Simulation summary

According to r2SCAN+rVV10, HoTl(110)/La2Zr2O7(110) has a shortest nearest-neighbor distance across the interface of 2.18 Å and an interfacial dipole of 1.56 eV.
At the HSE06 with spin–orbit coupling level, GaAs0.125Sb0.875/Al0.4375Ga0.5625As0.25Sb0.75 on AlAs0.25Sb0.75(001) shows a barrier height for electrons going from the first layer to the second layer of 0.307 eV, a barrier height for holes going from the first layer to the second layer of 0.247 eV, a calculated band gap of the first layer of 0.581 eV and a calculated band gap of the second layer of 1.14 eV.
According to r2SCAN+rVV10, α-rubidium azide has a total magnetic moment per atom of 0.00 μB/atom.
At the r2SCAN+rVV10 level, Pt(111)/TiSb2(112) shows an ideal work of separation (W_sep) of 3.14 J m-2, a shortest nearest-neighbor distance across the interface of 2.61 Å and a work function difference (film minus the substrate) of 1.35 eV.
Measurements on Sn on Si find a Schottky barrier for electrons of 0.58 eV (100 to 200 K, n-type, polycrystalline contact, (111) and (100) faces, C-V). At the r2SCAN with HSE06 band edges level, a Sn contact on Si(100) shows an electron injection barrier of 0.658 eV and a hole injection barrier of 0.461 eV.
At the r2SCAN+rVV10 level, TiO2(100) [P42/mnm]/BeTe(100) shows an ideal work of separation (W_sep) of 0.824 J m-2, a shortest nearest-neighbor distance across the interface of 1.50 Å and an interfacial dipole of -0.298 eV.
According to r2SCAN+rVV10, δ-NbN(100)/HfS2(0001) (remark: this method failed a lab check: work of separation) has an ideal work of separation (W_sep) of 1.16 J m-2.
At the r2SCAN+rVV10 level, Pt(100)/MoSi2(001), fit 3 shows an ideal work of separation (W_sep) of 5.30 J m-2, a shortest nearest-neighbor distance across the interface of 2.23 Å and a work function difference (film minus the substrate) of 1.20 eV.